Calculated properties

With DD-PBE0 on HSE06 geometries, we obtain for a Co-for-Al substitution (CoAl) in alpha-aluminum oxide (R$\bar{3}$c) (charge -1, spin 3/2, about C3 symmetry, nucleus: Al with 6 O at 1.81 to 1.99 Å, 3.18 Å from the atom with the most spin, mean of 3 alike) a ²⁷Al C$_{Q}$ of -3.99 MHz and a spin-up minus spin-down electron count in the atom's Voronoi cell of 0.001 electrons.
Calculations on Ga on Al's site next to Zr on Al's site in wurtzite AlN (P63mc) (charge 0, spin 1/2, about Cs symmetry, nucleus: Al with 4 N at 1.85 to 1.90 Å, 3.25 Å from the atom with the most spin, mean of 2 alike) with PBEsol on HSE06 geometries yield a ²⁷Al C$_{Q}$ of 2.22 MHz and a spin-up minus spin-down electron count in the atom's Voronoi cell of 0.011 electrons.